Simulation summary

At the HSE06 level, the H$_\text{i}$–H$_\text{i}$ center in m-HfO$_2$ (charge +1, spin 1/2, about C1 symmetry, nucleus: Hf with 7 O at 2.10 to 2.23 Å and 1 H at 2.37 Å, with the most spin) (remark: this charge is never the stable one) shows a spin density integrated over the atom's Voronoi cell of 0.302 electrons, a site-projected net spin of s character (PAW sphere) of 0.002 electrons, a spin-up minus spin-down p occupation in the atom's PAW sphere of 0.003 electrons and a d-orbital spin population in the atom's PAW sphere of 0.268 electrons. According to r2SCAN+rVV10, phenylphosphonic acid adsorbed on a-SiO$_2$ with a surface OH coverage of 4.1 per nm² (1.45 nm² periodic slab model) (remark: not checked against measurements; one patch of a glass that a learned potential made; the slab has a lower form) has a ΔE$_{ads}$ for the molecularly adsorbed state (negative = stable) of -1.68 eV. According to r²SCAN, an O atom (neighbours Ga at 1.83 Å (which has 3 O), Zn at 1.99 Å (4 O), In at 2.11 Å (5 O); 2.91 Å from the defect) at an O vacancy (charge +1; the missing O was bonded to 1 In, 1 Ga and 2 Zn; nearest metals Ga at 1.9 Å, Zn at 2.0 Å, Zn at 2.3 Å, In at 2.5 Å and Zn at 3.0 Å) in a-InGaZnO$_4$ cooled at a rate of 3 × 10¹² K/s (remark: not checked against measurements; a learned potential made the glass; this form is never the stable one in HSE06) has a ¹⁷O Fermi contact term of -62.1 MHz, a ¹⁷O hyperfine tensor eigenvalue closest to zero of -48.3 MHz, a ¹⁷O hyperfine coupling A$_{yy}$ (intermediate-magnitude principal value) of -48.7 MHz and a largest-magnitude principal value of the ¹⁷O hyperfine tensor of -89.4 MHz. At the r2SCAN+rVV10 level, the band of the wag of SiH2 bonded to Cl and Ge (one mode per cell) at the reacting site after the step SiH2Cl2(g) → SiH2Cl* + Cl* (at two bonded surface atoms (bare Ge and bare Ge)) on H/Si(110) (H-capped everywhere but the reacting site) (slab model with a cell area of 1.3 nm²) (remark: the product may have lower forms) shows a vibrational frequency in the harmonic approximation of 802 cm⁻¹ and a harmonic wavenumber after deuteration (H → D) of 598 cm⁻¹. At the harmonic transition-state theory on optB88-vdW//rev-vdW-DF2 level, Ir–H bond cleavage in adsorbed IrH on Ir(111), leaving Ir* and H* (remark: the same calculation in rev-vdW-DF2 missed its lab check on barriers) shows a log10(k$_1$/s⁻¹), forward step, T = 200 °C of 8.9, a log10(k$_1$/s⁻¹), forward step, T = 300 °C of 9.7, a log10(k$_1$/s⁻¹), forward step, T = 400 °C of 10.2 and a 300 °C reverse rate constant per site at unit coverages, log10(k/s⁻¹) of 10.4. According to harmonic transition-state theory on rev-vdW-DF2, the bond scission of adsorbed CH$_3$NC(CH$_3$)O that gives CH$_3$NC(CH$_2$)O* and H* on ruthenium (10$\bar{1}$1) (remark: this method missed its lab check on barriers) has a log10(k$_1$/s⁻¹), forward step, T = 200 °C of 8.4, a log10(k$_1$/s⁻¹), forward step, T = 300 °C of 9.2, a log10(k$_1$/s⁻¹), forward step, T = 400 °C of 9.7 and a 300 °C reverse rate constant per site at unit coverages, log10(k/s⁻¹) of 5.8. At the scalar-relativistic CCSD(T) level, the Ba + Hg system (two neutral atoms in free space) (lowest-energy state found, classical scattering from the repulsive branch, as a function of c.m. collision energy) (remark: not checked against measurements; less sure, as one determinant describes the pair poorly) shows a momentum-transfer cross section at 1000 eV of 2.34 Å² and a momentum-transfer cross section at 3000 eV of 1.31 Å². According to scalar-relativistic r2SCAN, the H + Te system (two neutral atoms in free space) (most stable electronic state found within the spin-unrestricted approach) has a mean-square total spin ⟨S²⟩ at a distance of 0.25 Å of 0.76, a mean-square total spin ⟨S²⟩ at a distance of 0.3 Å of 0.76, a mean-square total spin ⟨S²⟩ at a distance of 0.35 Å of 0.76, a mean-square total spin ⟨S²⟩ at a distance of 0.4 Å of 0.76, a mean-square total spin ⟨S²⟩ at a distance of 0.45 Å of 0.76 and a mean-square total spin ⟨S²⟩ at a distance of 0.5 Å of 0.76.